DFT results

## MoCo (Cmme, #67)
r²SCAN results
remark: the magnetic order is undecided
maximum atomic magnetic moment μ_max: 2.02 μ_B
spontaneous magnetization: 0.83 T
abs(P(EF)): 39 %
energy of the lowest non-ferromagnetic order relative to the ferromagnetic state: 2 meV per magnetic atom

## Cu2SiO3(SeO3) (P-1, #2)
HSE06+D3 results
maximum atomic magnetic moment μ_max: 0.72 μ_B
spontaneous magnetization: 0.00 T
energy of the lowest non-ferromagnetic order relative to the ferromagnetic state: -19 meV per magnetic atom

## Li3YMn2Zr2N6 (Pc, #7)
r²SCAN results
maximum atomic magnetic moment μ_max: 4.02 μ_B
spontaneous magnetization: 0.00 T
energy of the lowest non-ferromagnetic order relative to the ferromagnetic state: -252 meV per magnetic atom

## quaternary Heusler TaFeCoAl
r²SCAN results
maximum atomic magnetic moment μ_max: 1.37 μ_B
spontaneous magnetization: 0.00 T
abs(P(EF)): 0.00 %
energy of the lowest non-ferromagnetic order relative to the ferromagnetic state: -72 meV per magnetic atom